compound	symmetry	case	method	calculated band gap [eV]
Mo<sub>2</sub>Ti(110) surface	I4/mmm	6.6 Å thick layer	hybrid DFT (HSE06)	0.00